Calculated properties

crystal & symmetry & system & theory & remark & result \\
\hline
CuNiSbS3 & P212121 & interstitial S & r²SCAN with HSE06 band edges & further charges may be stable & (0/-2) level relative to the valence band maximum 1.42 eV; (0/-2) level's depth below the conduction band minimum 0.00 eV \\
AlN & Fm-3m & Ti on Al's site & DD-RSH-CAM & - & (+1/0) level relative to the valence band maximum 2.67 eV; (+1/0) level's depth below the conduction band minimum 4.11 eV; (0/-1) level relative to the valence band maximum 4.35 eV; (0/-1) level's depth below the conduction band minimum 2.43 eV; (-1/-2) level relative to the valence band maximum 5.72 eV; (-1/-2) level's depth below the conduction band minimum 1.06 eV \\
Gd₃BiO₃ & #12 & neutral vacant Gd site, Wyckoff position 4i (0.13, 0, 0.9), Gd-rich limit & r²SCAN & - & ΔEf 2.43 eV \\
C₂₆H₂₀N₄O₁₈Tb₂ & #2 & (001) slab, outermost layer O (out of HO), subsurface HN (out of H₂N), H (out of H₂N), C, C, H (out of HO) and C & r²SCAN+rVV10 & - & O surface-atom displacement along the outward normal, referenced to the slab center -1.08 Å \\
aragonite-type neodymium orthoborate & - & (001) slab, outermost layer O, subsurface Nd & r²SCAN & 4f levels left out & filled surface-state level above Ev 0.21 eV; onset of empty surface states below the bulk CB edge 0.76 eV; half the trace of the surface stress tensor (tensile positive) 0.7 N/m \\
PBr7 & Pnma & (011) surface, ending in half a plane of Br over Br, Br, PBr, Br, Br, PBr, Br, Br, 2 Br and Br, from the bulk band edges & HSE & - & IP 6.80 eV \\
Ta₉VO₂₅ & #82 & vacant Ta site, Wyckoff position 8g (0.12, 0.68, 1.0), chemical potential limit giving the lowest defect formation energy & r²SCAN with HSE06 band edges & further charges may be stable & formation energy (charge +3, Fermi level at VBM) 3.11 eV; formation energy (charge +2, Fermi level at VBM) 3.86 eV; formation energy (charge +1, Fermi level at VBM) 5.46 eV; formation energy (charge 0, Fermi level at VBM) 6.68 eV; formation energy (charge -1, Fermi level at VBM) 7.89 eV; formation energy (charge -2, Fermi level at VBM) 10.76 eV \\
BaMg₂FeH₈ & #164 & (0001) slab, outermost layer 3 H, subsurface Mg, from the bulk band edges & HSE & - & electron affinity 2.05 eV \\